Computed values

When an isolated F⁰–Rb⁰ atom pair (lowest electronic state found, the interaction energy over the bare nuclei's repulsion) is calculated with scalar-relativistic r²SCAN (remark: not checked against measurements), the Coulomb screening factor for atoms 0.15 Å apart is 0.344, the Coulomb screening factor for atoms 0.2 Å apart is 0.268, the Coulomb screening factor for atoms 0.25 Å apart is 0.214, the Coulomb screening factor for atoms 0.3 Å apart is 0.169, the Coulomb screening factor for atoms 0.35 Å apart is 0.134 and the Coulomb screening factor for atoms 0.4 Å apart is 0.108.

We ran HSE06 on near-interfacial V_O in model 2 of an amorphous SiO₂/InGaZnO₄ bilayer, both layers amorphous (6.6 Å into the amorphous InGaZnO4 from interface 1, at a site bonded to 3 Ga + 1 In) (remark: one site in one model) and found that its net spin moment, q = 0 is 0.00 μB and its closest Ga···In approach across the vacancy at charge state 0 is 2.74 angstrom.

When a Zn atom (neighbours O at 1.91, 1.98, 1.99 and 2.32 Å; nearest metal Ga at 2.91 Å; 4.74 Å from the defect) at an O vacancy holding one H (charge 0; as H on metal; the missing O was bonded to 2 In, 1 Ga and 1 Zn; nearest metals In at 2.0 Å, In at 2.0 Å, In at 2.6 Å, In at 3.3 Å and Ga at 3.5 Å) in non-crystalline In–Ga–Zn oxide with [In]:[Ga]:[Zn] = 5:1:3 is calculated with r2SCAN (remark: a learned potential made the glass; the structure isn't a minimum in HSE06; it may ionize in a larger cell; this form is never the stable one in HSE06), the s-channel spin population in the atom's projector augmented-wave sphere is 0.009 electrons, the atomic p spin population (PAW sphere) is 0.004 electrons and the atomic d spin population ρd within the PAW radius is -0.001 electrons.

When the gas-phase ion-pair formation e⁻ + Si(NMe2)(OMe)2 → Si(NMe2)(OMe)⁺ + OCH3⁻ + e⁻ is calculated with PBE0-D3(BJ)//ωB97X-D3(BJ) (remark: not checked against measurements), the 0 K thermochemical limit for the reaction is 9.23 eV.

When Hᵢ diffusion in IrAl (#221) is calculated with r2SCAN (remark: not checked against measurements; the real crystal is probably full of vacancies, unlike this ideal one), the classical energy barrier to three-dimensional migration (no ZPE) is 0.62 eV and the zero-point-corrected energy barrier to three-dimensional migration is 0.63 eV.

When an O atom (neighbours Zn at 1.89 Å (which has 4 O), Zn at 1.96 Å (4 O), In at 2.05 Å (4 O), In at 2.62 Å (6 O); 1.84 Å from the defect) at an O vacancy (charge +2; the missing O was bonded to 2 In, 1 Ga and 1 Zn; nearest metals Zn at 2.0 Å, In at 2.2 Å, Ga at 2.3 Å, In at 2.6 Å and Zn at 3.1 Å) in non-crystalline In–Ga–Zn oxide with [In]:[Ga]:[Zn] = 4:2:3 (1 eV broadening, energy scale calibrated to ZnO's measured peak) is calculated with r²SCAN with half a core hole (remark: not checked against measurements; a learned potential made the glass), the O K-edge absorption intensity at the top of peak 1 of 3 (as a cross section) is 0.90 Mb, the O K-edge absorption cross section at the 2nd of 3 peaks is 1.10 Mb and the maximum cross-section of the 3rd of 3 peaks in the O K-edge absorption spectrum is 0.75 Mb.

When a Ga atom (bonded to 4 O; 3.32 Å from the defect) at interstitial H (charge -1; as H on metal; nearest metals Zn at 1.6 Å, Zn at 1.8 Å, Zn at 2.8 Å, Zn at 3.2 Å and Ga at 3.3 Å) in a-GaZnO (Ga:Zn = 1:2) is calculated with LAK on r²SCAN geometries (remark: such values missed their lab check; a learned potential made the glass; usually not the lowest form at this charge; includes a lasting rearrangement of the glass), the ⁷¹Ga quadrupole coupling C_Q (eQV_zz/h) is 23.2 MHz.

We ran RPBE//rev-vdW-DF2 on CH3C(CH3)NC(CH3)O adsorbed on Cu(111) (remark: the same calculation in rev-vdW-DF2 missed its lab check) and found that its adsorption energy E_ads (negative = bound) is 0.82 eV and its formation energy relative to CH₄(g), NH₃(g), H₂O(g) and H₂(g) is 7.20 eV.

When the reaction Al(acac)* + F* + Hacac(g) → Al(acac)2* + HF(g) at a top Al atom (originally bonded to 2 O and 2 F) on amorphous Al2O3 with 7.2 F per nm² (1.11 nm² cell) is calculated with HSE06-D3(BJ)//r²SCAN+rVV10 (remark: not checked against measurements; crowded by its periodic images; one patch of a glass that a learned potential made; the surface is metastable, as it has a lower form), the reaction energy of the ligand's uptake is -0.16 eV.

We ran HSE06 on Cu_Ti in anatase titanium dioxide (#141) (charge 0, spin 3/2, about C2v symmetry, nucleus: Ti with 6 O at 1.88 to 1.98 Å, 3.75 Å from the atom with the most spin, mean of 2 alike) (remark: not checked against measurements; a lower, rearranged state exists) and found that its CQ(⁴⁷Ti) is -7.57 MHz and its asymmetry of the EFG tensor is 0.41.

When an O atom (bonded to 2 In and 1 Ga at 1.84 to 2.09 Å) in non-crystalline In–Ga–Zn oxide with [In]:[Ga]:[Zn] = 2:2:1 (defect-free, quenched sample 8) is calculated with r²SCAN with semicore states (remark: such values missed their lab check; a learned potential made the glass), the ¹⁷O quadrupole coupling constant (C_Q) is 4.68 MHz.

We ran rev-vdW-DF2 on an ordered monolayer of the thiol C11H22S (R-SH → RS* + ½ H2, R = undec-10-enyl) on clean Ru(0001) (5.29 molecules per nm², 1 per cell) (remark: this kind of calculation missed its lab check; such tilts were far too large) and found that its tilt angle of the tails relative to the surface normal is 7 deg.

When Pd on Ge's site in diamond-cubic Ge (Fd-3m) is calculated with DD-RSH-CAM (remark: an unsure finite-size correction; this method missed its lab check on levels), the emission linewidth at room temperature for hole capture by the -1 charge state is 0.22 eV.

We ran r²SCAN+rVV10 on Mo(CO)6 adsorbed on a full inhibitor layer of ethanethiol (bound by EtSH → C2H5S* + ½ H2; 6.1 per nm²), less one molecule per cell, on clean W(110) (1.48 nm² cell) (remark: not checked against measurements) and found that its adsorption energy for molecular (undissociated) adsorption, negative if favourable is -0.49 eV.

When an isolated Na⁰–Br⁰ atom pair (lowest electronic state found, the interaction energy over the bare nuclei's repulsion) is calculated with scalar-relativistic r²SCAN (remark: not checked against measurements), the Coulomb screening factor for atoms 0.2 Å apart is 0.267, the Coulomb screening factor for atoms 0.25 Å apart is 0.211, the Coulomb screening factor for atoms 0.3 Å apart is 0.166, the Coulomb screening factor for atoms 0.35 Å apart is 0.131, the Coulomb screening factor for atoms 0.4 Å apart is 0.105 and the Coulomb screening factor for atoms 0.45 Å apart is 0.0862.

We ran r2SCAN on an O atom (bonded to 4 In; to 3 In without the defect; 2.84 Å from the defect) at interstitial H (charge -1; as H on metal; nearest metals In at 1.8 Å, In at 2.0 Å, Ga at 2.4 Å, In at 2.9 Å and In at 3.5 Å) in a-InGaO (In:Ga = 3:1) (remark: not checked against measurements; a learned potential made the glass; usually not the lowest form at this charge; includes a lasting rearrangement of the glass; without the cell's charged background, about 0.2 eV higher per unit of positive charge; with the core hole its sign may differ) and found that its initial-state O 1s core-level binding energy shift relative to the O average in the defect-free film is 0.17 eV and its initial-state contribution to the O 1s binding energy shift, referenced to the same atom with no defect present is 0.29 eV.

When Mnᵢ in 2H-aluminum nitride (charge +1) is calculated with r2SCAN, the minimum principal value of the onsite force-constant tensor Φii of the manganese atom is 18.3 eV/Å², the intermediate principal on-site spring constant k_mid of manganese is 32.6 eV/Å² and the on-site IFC of Mn (stiffest axis) is 32.6 eV/Å².

When 2H-WS₂ (P63/mmc) substitutionally doped with vanadium to 3.7×10²⁰ cm⁻³ (2% of the tungsten sites) (bulk layered crystal, periodic array of neutral dopants, at the undoped r2SCAN+rVV10 lattice) is calculated with r²SCAN on r²SCAN+rVV10 geometries (remark: not checked against measurements), the change in the Fermi level's distance below the VBM on including SOC (rigid bands of the undoped host holding as many holes) is -0.001 eV.

We ran LAK ΔSCF on r²SCAN geometries on an O atom (bonded to 1 Ti at 1.79 Å and 2 Al at 1.93 to 1.97 Å; 3.0 Å from the defect's centre; 1.9 Å into the amorphous Al2O3 from the electrode's outer plane) at O on N's site (in the electrode's outer plane) in a stack of amorphous Al₂O₃ film with TiN(001) top and bottom electrodes and 5.2 × 10¹⁴ cm⁻² of extra oxygen (remark: atoms' shifts narrowly missed their lab check; one small model of the interface; the stack has a lower, rebuilt form; the oxide's binding energies are probably too high) and found that its O 1s core-level binding energy referenced to EF and calibrated against one experimental peak is 530.07 eV.

We ran RPBE + transition-state theory with a kT/h prefactor on O vacancy near the amorphous La₂O₃/amorphous SiO₂ interface (0.5 Å into the amorphous La2O3 from interface 1, total charge 0, reaction: the O vacancy + H2 → 2 H on its cations) (remark: one path at one site in one model; not checked against measurements) and found that its base-10 logarithm of the reverse rate constant (s⁻¹) including zero-point energy at 125 °C is 2.4 and its base-10 logarithm of the reverse rate constant (s⁻¹) including zero-point energy at 400 °C is 6.9.

When the reaction Ru(tmm)(CO)3 → Ru(tmm)(CO)3* (between the inhibitors; Ru(tmm)(CO)3 = tricarbonyl(trimethylenemethane)ruthenium) at a full inhibitor layer of ethanol (bound by EtOH → C2H5O* + ½ H2; 5.9 per nm²) on clean Mo(110) (1.54 nm² cell, gas at 10 Pa) is calculated with transition-state theory on r²SCAN+rVV10 (remark: not checked against measurements; from a constrained structure, not a true saddle; the inhibitors move aside, over an unknown barrier; the top may be a constrained point on the way into the layer; with estimated vibrations), the log10 of the forward prefactor in s⁻¹ at 250 °C, with the adsorbed state as the initial state is 11.0 and the log10 of the rate constant from the adsorbed state in s⁻¹ at 250 °C is 2.0.

We ran HSE06-D3(BJ)//r²SCAN+rVV10 on the reaction F* + H* → HF(g) (recombinative desorption) at the two atoms of one dimer (Ge-F and Ge-H) on otherwise H-passivated Si(001)-2×1 surface (2.36 nm² cell) (remark: r2SCAN+rVV10 missed its lab check on barriers) and found that its Ea is 1.87 eV, its reverse barrier from the adsorbed products is 0.44 eV and its overall energy barrier including desorption (largest rise from any state to a later one) is 1.87 eV.

We ran rev-vdW-DF2 on I substituting for one Si atom at a depth of 3.0 Å in Co/Si-terminated CoSi(100) (remark: this method missed its lab check on pure metals) and found that its segregation energy relative to the equivalent site 4.4 Å below the surface (negative if this site is favored) is -0.44 eV.

We ran HSE06-D3(BJ)//r²SCAN+rVV10 on the reaction Cl* + MoOCl4 → MoOCl5* (bound by one of its O in the place of that Cl) on chlorinated monoclinic HfO2(-111), with 2.3 terminal Cl and 6.9 bridging Cl per nm² (1.31 nm² cell) (remark: not checked against measurements; includes the strain of a crowded layer) and found that its reaction energy from the separated reactants to the adsorbed products is -0.17 eV.

We ran PBE0-D3(BJ) on the gas-phase reaction Zr(SiH3)(NMe2)3 → Zr(NMe2)3 + SiH3 and found that its R(Zr-Si_LG) in the reactant, LG = leaving group is 2.776 angstrom, its Wiberg-Mayer bond order to the leaving group (total) is 0.79, its relaxed force constant of the cleaved bond, before cleavage is 95 N/m, its q_Bader(leaving ligand) in the reactant is -0.55 e and its electronic bond dissociation energy without fragment relaxation is 298 kJ/mol.

We ran r²SCAN+rVV10 on MoO₂Cl₂ on clean α-MoO₃(010) (coverage 0.77 per nm², intact) and found that its deformation energy of the surface is 0.03 eV, its E(adsorbate in adsorbed geometry) − E(relaxed free adsorbate) is 0.04 eV, its adsorbate-slab interaction energy, excluding deformation energies is -0.59 eV, its non-local van der Waals contribution to the adsorption energy is -0.33 eV, its adsorption-induced change in zero-point energy is 0.02 eV and its highest harmonic ν̃ of the adsorbate is 1031 cm-1.

When gaseous CF2 is calculated with PBE0-D3(BJ), the total dipole moment is 0.65 D, the HOMO level is -8.83 eV, the computed E_gap (HOMO-LUMO) is 6.51 eV, the ZPE is 18.4 kJ/mol, the entropy at 298 K and standard pressure is 241 J/(mol K) and the harmonic IR peak position of the most intense band is 1149 cm-1.

When a surface Si atom (bonded to 3 Co and Si, and to Mo of the adsorbate; level with the adsorbate-free surface's top heavy atom; one of 2 alike) beside reacted Mo(CO)6 (split into C5MoO5 (on Co and Si) and CO (on Co)) on pristine CoSi₂(111) terminated by a complete Si–Co–Si triple layer (coverage 0.91 per nm²) is calculated with r²SCAN on r²SCAN+rVV10 geometries (remark: other products may be lower), the Bader atomic charge q(Si) in the electronic ground state is 0.45 e, the Bader charge on Si in the core-hole state, including the charge of the hole is -0.36 e and the range (max − min) of Si 2p3/2 shifts over like atoms in the initial-state approximation is 0.20 eV.

We ran scalar-relativistic MP2 on an isolated Fe⁰–Br⁰ atom pair (lowest electronic state found, classical scattering by the repulsive part of the potential, by centre-of-mass energy) (remark: not checked against measurements; less sure, as one determinant describes the pair poorly) and found that its momentum-transfer cross section at 100 eV is 3.71 Å², its momentum-transfer cross section at 300 eV is 2.34 Å² and its momentum-transfer cross section at 1000 eV is 1.27 Å².

We ran r²SCAN+rVV10 on substoichiometric polar Pca2_1 Hf₀.₅Zr₀.₅O₂ with uncompensated oxygen vacancies occupying 4.69% of the O sublattice (stress-free, one quasi-random Hf16Zr16O61 cell, single domain, axis 1 the long one and 3 along the polarization as counted from fluorite) (remark: not checked against measurements) and found that its second-order elastic constant C44 is 92 GPa, its second-order elastic constant C55 is 95 GPa and its second-order elastic constant C66 is 134 GPa.

When an O atom (bonded to 1 In, 1 Ga and 2 Zn; 3.32 Å from the defect) at interstitial H (charge +1; as a hydroxyl; nearest metals Ga at 2.4 Å, Ga at 2.5 Å, In at 2.7 Å, Ga at 2.8 Å and In at 3.5 Å) in underdense amorphous InGaZnO₄ of density 5.53 g/cm³ is calculated with HSE06 on r²SCAN geometries (remark: such values missed their lab check; a learned potential made the glass), the ¹⁷O quadrupole coupling constant (C_Q) is -3.32 MHz.

We ran PBEsol ΔSCF on r²SCAN+rVV10 geometries on a surface Zr atom (bonded to 6 O, and to O of the adsorbate; 1.5 Å below the adsorbate-free surface's top heavy atom; one of 2 alike) beside reacted hexafluoroacetylacetone (enol) (split into C5HF6O2 (on Zr) and H (on O)) on hydroxylated (1̄11) surface of monoclinic ZrO₂ with 4.5 bridging OH groups per nm² (coverage 0.75 per nm²) (remark: its lab check passed, but had no case like this; its calibration, in a metal, may not carry over; other products may be lower; less sure for a transition metal in a compound) and found that its BE(Zr 3d5/2) relative to E_vac of the surface prior to adsorption (single-line experimental calibration) is 185.87 eV.